Calculated properties

AuIrTe4 (No. 10)
functional: r²SCAN+rVV10
volumetric mass density: 9.37 g cm⁻³
decomposition energy ΔEd (compound minus competing phases): -23 meV per atom
E_coh: 3.77 eV/atom
total density of states (TDOS) at EF: 0.15 per eV per atom